Computed values

compound, space group, system, theory, formation energy (EF = Eg/2) [eV]
CaMgB14, Imma, "B vacancy, site 8h at 0 0.14 0.38, in the growth that favours it most", r²SCAN with HSE06 band edges, 3.76